Computed values

Compound, Symmetry, System, Method, Remark, Work function Φ [eV]
MgSc5Ni4, "P4/mmm, #123", "(101) facet, 12.4 Å film", HSE06, -, 3.75
Au4In2Sb, "R-3m, #166", "(10-11) facet, 6.2 Å film", r2SCAN, -, 4.40
TaW6, I4/mmm, "(101) surface, 9.4 Å film", HSE06, -, 4.01
La3In2Ge, "P-3m1, #164", "(10-10) facet, 14.0 Å film", vdW-DF3-opt1, -, 3.28
Ru4Ni, "Immm, #71", "(010) facet, 7.4 Å film", HISS, -, 5.14
Ti2Co3Ga, P-3m1, "(10-10) surface, 3.5 Å film", r2SCAN, doubtful, 3.94
Mn2Ga2Ge, "P-3m1, #164", "(10-10) facet, 7.1 Å film", r2SCAN, doubtful, 4.17
PdAl3, "Pnma, #62", "(100) facet, 10.1 Å film", BEEF-vdW, "doubtful: the cells may differ in a second way, such as a distortion that only some of them made, so their differences needn't come from the stated change", 4.60
Pd2Au4In3, -, "(001)-oriented slab, about 8 Å thick (on the ordered crystal's own axes), with Ag for the outermost In", BEEF-vdW, -, 4.86
Co4Cu, R-3m, "(10-11) surface, 8.5 Å film", PBEsol, -, 4.60
Mg3Hf2TaN6, "C2/m, #12", "(100) facet, 19.9 Å film", r2SCAN+SOC, -, 2.09
Sr2IrZn, "R3m, #160", "(11-20) facet, 10.8 Å film", r2SCAN, -, 2.86